At the DFT-PBE level, the (010) face of HfZrTiN3 (Imm2) (6.7 Å thin film) shows a near-Fermi-level density of states (DOS, window half-width ≈ 0.2 eV) of 0.338 states/eV per atom. At the WC level, the (100) surface of C54 TiSi2 (Fddd) (6.0 Å film) shows a near-Fermi-level density of states (DOS, window half-width ≈ 0.2 eV) of 0.715 states/eV per atom. At the revPBE level, the (001) face of layered perovskite Sr2VO4 (12.8 Å thin film) shows a near-Fermi-level density of states (DOS, window half-width ≈ 0.2 eV) of 0.386 states/eV per atom, a spin polarisation near the Fermi level of 86.85 % and a largest local spin magnetic moment μ_spin of 0.805 μ_B. At the DFT-PBEsol level, a free-standing 2D crystal of 1T-niobium disulfide (3-layer-thick film) shows a near-Fermi-level density of states (DOS, window half-width ≈ 0.2 eV) of 0.573 states/eV per atom. At the optB86b-vdW level, rock-salt yttrium monoselenide shows a near-Fermi-level density of states (DOS, window half-width ≈ 0.2 eV) of 0.495 states/eV per atom and a mean Fermi speed of 8.490 10⁵ m/s. According to RPBE, the (110) face of L10 iron palladium (9.4 Å thin film) has a near-Fermi-level density of states (DOS, window half-width ≈ 0.2 eV) of 0.858 states/eV per atom, a spin polarisation near the Fermi level of -59.26 % and a largest local spin magnetic moment μ_spin of 3.082 μ_B. At the DFT (LDA) level, fcc aluminum shows a near-Fermi-level density of states (DOS, window half-width ≈ 0.2 eV) of 0.399 states/eV per atom and a mean Fermi speed of 14.36 10⁵ m/s. At the DFT-PBE level, the (100) surface of CoPdSi2 (P21) (4.6 Å film) shows a near-Fermi-level density of states (DOS, window half-width ≈ 0.2 eV) of 0.564 states/eV per atom. At the PBE+D3(BJ) level, 2H-TaS2 (P63/mmc) shows a near-Fermi-level density of states (DOS, window half-width ≈ 0.2 eV) of 0.748 states/eV per atom. At the DFT-PBE level, the (010) face of Ru2CoNi3Al6 (Cmmm) (6.2 Å thin film) shows a near-Fermi-level density of states (DOS, window half-width ≈ 0.2 eV) of 0.535 states/eV per atom. At the DFT-PBE level, the (10-10) face of hcp nickel (P63/mmc) (17.2 Å thin film) shows a near-Fermi-level density of states (DOS, window half-width ≈ 0.2 eV) of 1.986 states/eV per atom, a spin polarisation near the Fermi level of -82.69 % and a largest local spin magnetic moment μ_spin of 0.761 μ_B. At the DFT-r2SCAN level, the (110) face of VMoNi4 (C2/m) (9.8 Å thin film) shows a near-Fermi-level density of states (DOS, window half-width ≈ 0.2 eV) of 0.902 states/eV per atom.